First-principles data

compound	space group	theory	volume per atom [Å³ per atom]
intermetallic Ru2NiAl3	P4/mmm, No. 123	optB88-vdW	13.1